Computed values

| formula | symmetry | system | theory | remark | result |
|---|---|---|---|---|---|
| Hf2Mo | Cmcm, No. 63 | +2% strain along [010], no Poisson relaxation | DFT (PBEsol) | - | min. optical phonon freq. at Γ (imag. as negative) 73.08 1/cm |
| HgLi2MgN2 | R3m, No. 160 | - | hybrid DFT (HSE06) | - | calculated min. direct gap 0.350 eV |
| Bi4La3Y | Cmmm, No. 65 | - | DFT (PBEsol) | - | min. optical phonon freq. at Γ (imag. as negative) 46.55 1/cm |
| Cu2SiTe3 | Cmc21, No. 36 | - | DFT (PBEsol) | doubtful: the gap is so narrow that the bands may be inverted | electron band mass 0.34 m0 |
| SnHgS2 | P-3m1 | - | DFT (r2SCAN) | - | electron band mass 0.33 m0 |
| CdCu2GeTe4 | I-42m, No. 121 | -0.8% [001] uniaxial strain | GW (G0W0 from HSE06) | - | calculated energy gap 0.58 eV |
| AlCl6LiRb2 | Fm-3m, No. 225 | - | DFT (PBEsol) | - | electron band mass 0.52 m0 |
| LaPd2Sn | R-3m, No. 166 | - | hybrid DFT (HSE06) | without LO-TO splitting | highest optical phonon frequency at Γ 168 1/cm |
| CdY2Ag | Fm-3m | - | DFT (LDA) | - | heat of formation -0.37 eV per atom |
| GeSiTa | P4/mmm, No. 123 | - | DFT (PBEsol) | - | average volume per atom 15.1 A^3/atom |
| Mo2Nb | Fd-3m, No. 227 | - | OFR2 | - | heat of formation 0.10 eV per atom |
| Cs2PoI6 | I4/m | +4.5% biaxial strain in the (001) plane | DFT (PBEsol) | - | mean high-frequency relative permittivity 5.294; orientationally averaged refractive index in the long-wavelength limit 2.301; extraordinary minus ordinary refractive index 0.029 |
| Pt3Si | Pm-3m, No. 221 | - | HISS | - | min. optical phonon freq. at Γ (imag. as negative) -125.2 1/cm |
| CaF2MgS | P4mm, No. 99 | - | PET-MAD-S 1.6 (machine-learned potential) | - | bulk modulus B0 72 GPa |
| Au3Co2NiO6 | C2/m, No. 12 | - | DFT (PBEsol) | not the ground state | average volume per atom 10.9 A^3/atom |
| Hf2PtSi2 | Immm | - | SevenNet-0 (machine-learned potential) | without LO-TO splitting | highest optical phonon frequency at Γ 441 1/cm |